Calculated properties

When Sr2Bi3 (space group Pnna, #52) (r2SCAN-optimized geometry, lattice parameters a > b > c) is calculated with PBEsol + Boltzmann transport with a constant mean free path (remark: the same calculation in r2SCAN missed its lab check; without dispersion, so weakly bound layers or chains may lie too far apart; so anisotropic that a polycrystal's value can lie far from the mean), the apparent carrier density from the size of the mean Hall coefficient at 295 K is 0.822 ×10²² cm⁻³ and the Hall mobility at 295 K per nm of mean free path is 1.81 cm²/(V s). When LaPt (space group Cmcm, #63) (r2SCAN cell and atomic positions, with b > c > a) is calculated with r²SCAN + Boltzmann transport with a constant mean free path (remark: this method missed its lab check), the apparent carrier density from the size of the mean Hall coefficient at 295 K is 6.09 ×10²² cm⁻³ and the Hall mobility at 295 K per nm of mean free path is 0.924 cm²/(V s). We ran PBEsol + Boltzmann transport with a constant mean free path on SrPtIn4 (space group Cmcm) (r2SCAN structure, axes a < c < b) (remark: the same calculation in r2SCAN missed its lab check) and found that its apparent carrier density from the size of the mean Hall coefficient at 295 K is 6.18 ×10²² cm⁻³ and its Hall mobility at 295 K per nm of mean free path is 0.566 cm²/(V s). We ran r²SCAN + Boltzmann transport with a constant mean free path on B19 MoIr (structure optimized with r2SCAN, axes chosen so that c > a > b) (remark: this method missed its lab check) and found that its apparent carrier density from the size of the mean Hall coefficient at 295 K is 4.48 ×10²² cm⁻³ and its Hall mobility at 295 K per nm of mean free path is 2.04 cm²/(V s). When IrGe (space group Pnma) (r2SCAN structure, axes b < a < c) is calculated with LAK + Boltzmann transport with a constant mean free path (remark: the same calculation in r2SCAN missed its lab check; so anisotropic that a polycrystal's value can lie far from the mean), the apparent carrier density from the size of the mean Hall coefficient at 295 K is 3.68 ×10²² cm⁻³ and the Hall mobility at 295 K per nm of mean free path is 1.51 cm²/(V s). When La3ZrSb5 (space group P63/mcm, #193) (r2SCAN-relaxed structure) is calculated with LAK + Boltzmann transport with a constant mean free path (remark: the same calculation in r2SCAN missed its lab check; without dispersion, so weakly bound layers or chains may lie too far apart; may not be converged; so anisotropic that a polycrystal's value can lie far from the mean), the apparent carrier density from the size of the mean Hall coefficient at 295 K is 0.874 ×10²² cm⁻³ and the Hall mobility at 295 K per nm of mean free path is 2.07 cm²/(V s). We ran r²SCAN + Boltzmann transport with a constant mean free path on LaPtGe (space group I41md, #109) (r2SCAN-relaxed structure) (remark: this method missed its lab check) and found that its apparent carrier density from the size of the mean Hall coefficient at 295 K is 2.93 ×10²² cm⁻³ and its Hall mobility at 295 K per nm of mean free path is 0.960 cm²/(V s). We ran HSE06 + Boltzmann transport with a constant mean free path on YZn3 (space group Pnma, #62) (structure optimized with r2SCAN, axes chosen so that c > a > b) (remark: the same calculation in r2SCAN missed its lab check) and found that its apparent carrier density from the size of the mean Hall coefficient at 295 K is 2.17 ×10²² cm⁻³ and its Hall mobility at 295 K per nm of mean free path is 1.63 cm²/(V s).